Simulation summary

1. polar Pca2₁ phase of ZrO2 with 3.12 cat.% Ge and 3.12 cat.% Ce, stress-free, Zr30GeCeO64 SQS supercell, one configuration: r²SCAN+rVV10 ⟨Z*⟩ of Ge 4.46 e, ⟨Z*⟩ of Zr 5.38 e, ⟨Z*⟩ of Ce 5.52 e, ⟨Z*⟩ of O -2.68 e